DFT results

## o-hafnium(IV) oxide in Pca2_1, #29, Y(Hf)-Ta(Hf) associate, charge +1, spin 1/2, about C1 symmetry, nucleus: O with 3 Hf at 2.09 to 2.17 Å and 1 Y at 3.04 Å, 2.7 Å from the atom with the most spin
HSE06 results
remark: the electron may be partly the host's own
¹⁷O isotropic hyperfine coupling constant: -7.67 MHz
A_dip(¹⁷O) (A∥ = A_iso + 2A_dip): -8.15 MHz
¹⁷O quadrupolar coupling constant CQ: 0.94 MHz
nuclear quadrupole coupling asymmetry η: 0.52
spin density integrated over the atom's Voronoi cell: 0.046 electrons
net s-electron spin within the atom's projector augmented-wave sphere: 0.001 electrons

## theta-aluminum(III) oxide, Mg(Al)-Hf(Al) associate, charge +1, spin 1/2, on the Al site with 6 O at a mean 1.93 Å and the Al site with 6 O at a mean 1.93 Å, about C1 symmetry, nucleus: O with 3 Al at 1.76 to 1.89 Å, 2.93 Å from the atom with the most spin
r2SCAN on HSE06 geometries results
remark: HSE06, which gave the structure, may spread the hole too far; in a test radical the isotropic part was over 25% off the all-electron value
¹⁷O isotropic hyperfine coupling constant: -9.46 MHz
A_dip(¹⁷O) (A∥ = A_iso + 2A_dip): -9.90 MHz